First-principles data

Crystal, Space group, System, Functional, Remark, Result
Hf3Sb, I-4, r2SCAN structure, HSE06 + Boltzmann transport with a constant relaxation time, the same calculation in r2SCAN missed its lab check on Hall coefficients for a constant mean free path; so anisotropic that a polycrystal's value can lie far from the mean, "295 K ordinary Hall coeff. (low field, B along a, − for electrons, + for holes) -17.4 ×10⁻¹⁰ m³/C; 295 K low-field ordinary Hall coefficient (B along c, electrons negative, holes positive) -14.2 ×10⁻¹⁰ m³/C; direction-averaged initial slope dρ_H/dB of the ordinary Hall resistivity at 295 K (negative if electron-like) -16.3 ×10⁻¹⁰ m³/C"
neutral Mn atom interacting with a neutral Sb atom in vacuum, -, lowest-energy electronic state found, scalar-relativistic r²SCAN, -, E_HOMO at R = 0.3 Å -6.41 eV; E_HOMO at R = 0.35 Å -3.16 eV; E_HOMO at R = 0.4 Å -4.77 eV; E_HOMO at R = 0.45 Å -6.24 eV; E_HOMO at R = 0.5 Å -4.85 eV; E_HOMO at R = 0.6 Å -3.98 eV
gas-phase dissociative electron attachment e⁻ + Ru(EtCp)Et → Ru(EtCp)⁻ + C2H5, -, -, PBE0-D3(BJ)//ωB97X-D3(BJ), not checked against measurements; a ground state's spin is unsure, thermochemical onset at 0 K 2.58 eV
solid C11H23PSi (SMILES C[Si](C)(C)P1C2CCCC1CCC2), -, "molecular crystal, SG P21/c, 4 f.u./primitive cell", PBE0-D4//rev-vdW-DF2, the same calculation in rev-vdW-DF2 missed its lab check on differences between like compounds, "sublimation energy excluding zero-point and thermal contributions 89.0 kJ mol⁻¹; molar enthalpy of sublimation at T = 298 K, taken as the electronic sublimation energy minus 2RT 84.0 kJ mol⁻¹; D4 dispersion contribution to the static sublimation energy 104.6 kJ mol⁻¹"
baddeleyite-type hafnium dioxide, -, Rh_Hf center, r²SCAN with HSE06 band edges, -, 0–0 transition energy for electron capture starting from charge state 0 3.74 eV; reorganisation energy λ for electron capture by a centre of charge 0 0.80 eV; avg. phonon energy (e⁻ capture at q = 0) 65 meV; lower bound on the Huang–Rhys factor S for electron capture in charge state 0 12.3; classical nonradiative multiphonon (NMP) barrier for electron capture in charge state 0 2.68 eV; emission linewidth at room temperature for electron capture by the 0 charge state 0.58 eV
reaction 6 Al(CH3CH(CH2)CH3)3(g) + 1/2 [ScCl3]2(g) → Al3Sc(s) + 3 Al(CH3CH(CH2)CH3)2Cl(g) + 12 CH3C(CH2)CH3(g) + 6 H2(g), -, -, ωB97M-V with measured sublimation enthalpies and rev-vdW-DF2's formation energy of the solid, this method missed its lab check, ΔHr at 298 K 7.87 eV
gas-phase dissociative electron attachment e⁻ + IrCp(C2H4) → IrCp⁻ + C2H4, -, -, CCSD(T)//ωB97X-D3(BJ), not checked against measurements, thermochemical onset at 0 K 1.71 eV
neutral Rh atom interacting with a neutral Cs atom in vacuum, -, "most stable electronic state found, E = 0 for the dissociated atoms", scalar-relativistic Hartree-Fock, not checked against measurements, E_int at R = 0.8 Å 693.4 eV; E_int at R = 0.9 Å 444.7 eV; E_int at R = 1 Å 284.5 eV; E_int at R = 1.1 Å 180.6 eV; E_int at R = 1.2 Å 115.0 eV; E_int at R = 1.3 Å 73.74 eV
MgO, Fm-3m, "N on O's site next to a vacancy of O, charge +1, atom: O with 6 Mg at 2.07 to 2.19 Å, 2.9 Å from the defect", PBEsol ΔSCF on r²SCAN geometries, such values missed their lab check, "EB(O 1s) − EB(O 1s, perfect crystal) 0.51 eV"
polar orthorhombic (Pca21) ZrO2 with Sr on 6.25% of the cation sites and compensating vacancies on 3.12% of the O sites, -, "stress-free, one quasi-random Zr30Sr2O62 cell", PBEsol, not checked against measurements, "Hill average of the bulk modulus, KH 188 GPa; GH 88 GPa"
pristine tungsten (110) substrate, -, "surface W atom (bonded to 10 W, and to C of the adsorbate; 0.1 Å above the adsorbate-free surface's top heavy atom) beside intact adsorbed MeCHO, 0.88 nm⁻² coverage", r²SCAN on r²SCAN+rVV10 geometries, -, atoms-in-molecules (AIM) charge on W in the ground state 0.17 e; Bader charge of W with the core hole (hole charge included) -0.40 e
an O vacancy near the interface of amorphous Al2O3 on β-Ga2O3(-201), -, "3.4 Å into the amorphous Al2O3 from interface 2, at a site bonded to 3 Al", HSE06, one site in one model, net spin magnetic moment in charge state +2 0.00 Bohr magnetons; minimum Al–Al distance across the vacancy (q = +2) 3.39 angstrom
silicon, -, "(S_Si + B_Si) complex, charge 0, spin 1/2, about C3v symmetry, nucleus: S with 3 Si at 2.32 to 2.33 Å, part of the defect, 3.06 Å from the atom with the most spin", PBEsol on HSE06 geometries, probably depends on the cell's size, e²Qq/h of ³³S 19.0 MHz; spin density integrated over the atom's Voronoi cell 0.030 electrons
O vacancy near the interfaces of HfO2 over SiO2 on Si(001), -, "2.6 Å into the amorphous SiO2 from interface 4, the lower (001) face of Si against SiO2, at a site bonded to 2 Si, Fermi level at the VBM of Si, against O2 molecules", HISS, one site in one model; includes a wider rearrangement of the stack; not converged with the cell's size; not checked against measurements, defect formation energy in charge state 0 5.84 eV
first intermediate in the cleavage of the Ge–O bond of the GeO2 cluster model GeCl3-OGeH3 by HCl in aqueous solution, -, "3 further explicit waters, etchant at 1 mol/L, its parts already together, associative path; at this point: adduct", B3LYP-D4/C-PCM, -, Ge-O bond distance (bond to the leaving group) 1.795 angstrom
amorphous In-Ga-Zn-O (In:Ga:Zn = 1:1:2), -, "Zn atom (neighbours O at 1.88, 1.93 and 2.16 Å; H at 1.67 Å; nearest metal In at 3.00 Å; 1.67 Å from the defect) at interstitial H (charge -1; as H on metal; nearest metals Zn at 1.7 Å, Zn at 1.9 Å, In at 2.2 Å, Zn at 2.7 Å and Ga at 3.5 Å)", r²SCAN ΔSCF, "not checked against measurements; a learned potential made the glass; usually not the lowest form at this charge; without the cell's charged background, about 0.2 eV higher per unit of positive charge", zinc 2p core-level binding energy minus its mean value in the film without defects -0.01 eV